First-principles data

added Ir atom in a-Si4O5N2, charge 0, mean over cells' lowest sites | r2SCAN meta-GGA (remark: a learned potential made the glass) | q_Bader(Ir): -0.32 e | total magnetization: 1 μ_B